DFT results

Within SCAN, V_Se^{×} in Mg2Cd2S3Se (space group #160) (32-atom supercell, referenced to the pure elements) (remark: doubtful: it includes the strain energy of another functional's geometry) is found to have an energy of formation of 2.8 eV.
V_Pt^{×} (5-fold site) in Zr2RuPt3Si4 (space group #115) (30-atom supercell, referenced to the pure elements) was studied in SOGGA11 (remark: doubtful: it includes the strain energy of another functional's geometry), where its energy of formation equals 3.0 eV.
A neutral Zn-on-Ti antisite (site 1 of 3) in Ti5Ru6Zn (space group Immm) (24-atom cell, from the pure elements) was studied in r2SCAN, where its energy of formation equals 1.7 eV.
Within HSE06, Sn_i^{×} in Nb5SnGe2 (space group #69) (32-atom supercell, referenced to the pure elements) (remark: doubtful: it includes the strain energy of another functional's geometry) is found to have an energy of formation of 5.1 eV.
V_In^{×} in V3InC2 (space group #194) (48-atom supercell, referenced to the pure elements) was studied in r2SCAN, where its energy of formation equals 1.3 eV.
A neutral Mo vacancy (next to 3 Se and 3 Te) in TaMoSe2Te2 (space group P3m1) (36-atom cell, from the pure elements) was studied in PET-OMat-S (machine-learned potential) (remark: doubtful: it includes the strain energy of another functional's geometry), where its energy of formation equals 3.2 eV.
Within HSE06, Al_Mg^{×} (next to 11 Al and 1 Mg) in Mg3Al13 (space group #38) (Mg-rich environment, 32 atoms per supercell) (remark: doubtful: it includes the strain energy of another functional's geometry) is found to have an energy of formation of -0.1 eV.
Ni_S^{×} (next to 3 Co and 1 Ni) in Co5NiS8 (space group #119) (28-atom supercell, referenced to the pure elements) was studied in HSE06 (remark: doubtful: it includes the strain energy of another functional's geometry), where its energy of formation equals 3.2 eV.
Within AM05, V_Hf^{×} in HfRu2In (space group #123) (32-atom supercell, referenced to the pure elements) (remark: doubtful: it includes the strain energy of another functional's geometry) is found to have an energy of formation of 5.8 eV.
Au_Mg^{×} in MgAu3Cu (space group #15) (30-atom supercell, referenced to the pure elements) was studied in rev-vdW-DF2 (remark: doubtful: it includes the strain energy of another functional's geometry), where its energy of formation equals 1.2 eV.
Within HSE06, Zn_Te^{×} in Y6ZnTe2 (space group #189) (27-atom supercell, referenced to the pure elements) (remark: doubtful: it includes the strain energy of another functional's geometry) is found to have an energy of formation of 2.8 eV.
Within GAM, V_Cr^{×} in TaCrGaC (space group #187) (32-atom supercell, referenced to the pure elements) (remark: doubtful: it includes the strain energy of another functional's geometry) is found to have an energy of formation of 2.4 eV.
V_Zr^{×} in ScHf3Zr2 (space group #189) (48-atom supercell, referenced to the pure elements) was studied in r²SCAN+D3(BJ)-ATM, where its energy of formation equals 2.8 eV.
A neutral Ir vacancy (5-fold site) in La2Ir3NiP4 (space group P-4m2) (40-atom cell, from the pure elements) was studied in r²SCAN+SOC, where its energy of formation equals 1.9 eV.
Au_La^{×} in La2Pt2Au (space group #127) (30-atom supercell, referenced to the pure elements) was studied in r²SCAN+SOC (remark: doubtful: it includes the strain energy of another functional's geometry), where its energy of formation equals 2.7 eV.
V_Mg^{×} in Mg4As3 (space group #220) (Mg-rich environment, 56 atoms per supercell) was studied in r2SCAN, where its energy of formation equals 2.3 eV.
Cu_Ge^{×} in CuGe (space group #194) (Ge-rich environment, 32 atoms per supercell) was studied in HSE06 (remark: doubtful: it includes the strain energy of another functional's geometry), where its energy of formation equals 0.1 eV.
V_C^{×} in Ti2VCN2 (space group #107) (30-atom supercell, referenced to the pure elements) was studied in HSE06 (remark: doubtful: it includes the strain energy of another functional's geometry), where its energy of formation equals 0.4 eV.
Within LDA, V_Zn^{×} (site 2 of 2) in Mg3Zn4O7 (space group #44) (28-atom supercell, referenced to the pure elements) (remark: doubtful: it includes the strain energy of another functional's geometry) is found to have an energy of formation of 6.3 eV.
Within PBEsol, V_Ta^{×} (3-fold site) in Ta3Mo3Al2C4 (space group #164) (48-atom supercell, referenced to the pure elements) (remark: doubtful: the cell isn't fully relaxed) is found to have an energy of formation of 3.5 eV.
Pd_Pt^{×} in PtPd3Ga4 (space group #146) (32-atom supercell, referenced to the pure elements) was studied in HSE06 (remark: doubtful: it includes the strain energy of another functional's geometry), where its energy of formation equals 0.1 eV.
Mg_Ti^{×} in Mg2Ti3AlS8 (space group #166) (28-atom supercell, referenced to the pure elements) was studied in HSE06 (remark: doubtful: it includes the strain energy of another functional's geometry), where its energy of formation equals 1.4 eV.
Within WC, V_S^{×} (next to 4 Hg) in Hg3Zn3S2Se4 (space group #156) (48-atom supercell, referenced to the pure elements) (remark: doubtful: it includes the strain energy of another functional's geometry) is found to have an energy of formation of 3.1 eV.
A neutral P vacancy (next to 4 Al) in GaAl3P4 (space group Amm2) (32-atom cell, from the pure elements) was studied in vdW-DF (remark: doubtful: it includes the strain energy of another functional's geometry), where its energy of formation equals 4.0 eV.